We ran HSE on tetragonal Sc$_2$MgGa$_2$ (space group P4/mbm, no. 127) (geometry optimized at the r²SCAN level) and found that its ρ₀λ product along a (constant mean free path approximation) is 22.9 ×10⁻¹⁶ Ω m², its resistivity–mean free path product for transport along c, constant-λ approximation is 11.2 ×10⁻¹⁶ Ω m² and its resistivity times electron mean free path (same λ for all states, from the directional mean of the conductivity) is 17.0 ×10⁻¹⁶ Ω m². We ran HSE on S on O's site in hexagonal La2O3 (space group P-3m1) (on the 1a site with 6 La + 6 O neighbours at a mean 2.94 Å) (remark: this charge state isn't settled) and found that its d$_{min}$(S–La), q = 0 is 2.86 angstrom, its displacement of S from the lattice site in charge state 0 is 0.00 angstrom, its d$_{min}$(S–La), q = -2 is 2.84 angstrom and its displacement of S from the lattice site in charge state -2 is 0.00 angstrom.